HSE gives SnGe2Si [I-42d, no. 122] a theoretical band gap of 1.0 eV.
r²SCAN+rVV10 predicts that In9Sn7OTe15 [R3m] has a theoretical band gap of 0.0 eV.
r²SCAN+U gives a neutral oxygen-site vacancy in lithium vanadium oxide (LiVO3) [P21/c, no. 14] (O-rich) a formation energy of 2.6 eV.
r²SCAN+rVV10 predicts that Cd2Zn2PSe2Br [P1, no. 1] has a magnetic moment of 0.0 μB/atom.
r²SCAN+rVV10 predicts that a (10-10) slab of Th2CAs [P63/mmc, no. 194] has a surface energy of 1.2 J/m2.
r²SCAN predicts that AgPH2 [I422, no. 97] has a density of 3.51 g/cm³, an energy above competing phases of 55 meV/atom and a cohesive energy of 2.70 eV/atom.
r²SCAN+U gives Sr39LaCu15CdO64 [C2, no. 5] a formation energy of -2.3 eV/atom.
r²SCAN+rVV10 gives intermetallic Sr3CaBi12 [P4/mmm, no. 123] a volume of 31 Å³/atom.
r²SCAN predicts that Zr2TeO6 [P21/c, no. 14] has a theoretical band gap of 3.5 eV.
HSEsol predicts that AgInSeS [I212121] has a theoretical band gap of 1.1 eV.
the study of adsorption in HSE06+D4 (starting from r²SCAN's structures) gives a (001) slab of K2NiF4-type Sr2TiO4 an adsorption energy of CO by HSE06+D4 of -0.52 eV.
r²SCAN gives technetium germanide (Tc3Ge5) [Pnna, no. 52] a volume of 15 Å³/atom.
r²SCAN+U gives RbCu3Ni4(P2O6F)(P2O7)3 [P1, no. 1] a theoretical least direct gap of 1.95 eV.
r²SCAN+rVV10 gives mercury tungsten oxide (HgWO4) [Pca21, no. 29] a density of 9.10 g/cm³ and an energy above competing phases of -37 meV/atom. In the lab, HgWO4 (monoclinic, C2/c) shows a density of 9.212 g/cm³.
HSE gives Tl2MoO6 [P321] a theoretical least direct gap of 2.55 eV.
r²SCAN gives intermetallic Hf2RuPb2 [I4/mmm, no. 139] a formation energy of -0.2 eV/atom.
the study of a defect (r²SCAN, along one configuration coordinate) gives As on Se's site in CsZnScSe3 [Cmcm] a room-temperature width of the acceptor's emission band of 0.41 eV and a defect's Huang-Rhys factor of 24.0.
r²SCAN+rVV10 predicts that magnesium cadmium selenide (Mg3CdSe4) [P-43m, no. 215] has a density of 3.91 g/cm³, an energy above competing phases of 19 meV/atom and a cohesive energy of 3.47 eV/atom.
r²SCAN predicts that Ta2WAu [Fm-3m] has a density of 17.88 g/cm³, an energy above competing phases of 249 meV/atom, a cohesive energy of 6.73 eV/atom and a states at Fermi level of 0.57 per eV per atom.
the study of adsorption in HSE06+D4 (starting from r²SCAN+rVV10's structures) gives a (010) slab of copper aluminum tin phosphide (CuAlSn2P4) [Pmn21, no. 31] (slab: large) an adsorption energy of CO by HSE06+D4 of -0.64 eV.
r²SCAN predicts that lithium magnesium nitride (Li15Mg3N7) [P3m1, no. 156] has a density of 1.73 g/cm³, an energy above competing phases of 22 meV/atom and a cohesive energy of 3.03 eV/atom.
r²SCAN+rVV10 predicts that Rb9Sc8O16 [P-6m2] has a magnetic moment of 0.0 μB/atom.
r²SCAN gives HfGeAs [P4/nmm] a density of 9.78 g/cm³, an energy above competing phases of 54 meV/atom, a cohesive energy of 5.08 eV/atom and a states at Fermi level of 0.31 per eV per atom.
r²SCAN+rVV10 gives BaTe2 [I4/mcm] a theoretical band gap of 0.7 eV.